Calculated properties

* α-cristobalite SiO2(101) with 4.9 single silanols per nm², band of the torsion of OH bonded to Hf (one mode per cell) at the reacting site before the step Hf-O-H* + SiMe3(NMe2) → Hf-O-SiMe3* + HNMe2 (earlier: HfCl4 binds at O-H and loses Cl as HCl, then H2O replaces the grafted group's Cl with OH, releasing HCl (three times)), 1.6 nm² cell: rev-vdW-DF2 (remark: not checked against measurements; less sure, as it couples to atoms that were held) IR intensity per cell with the field normal to the surface 21 km/mol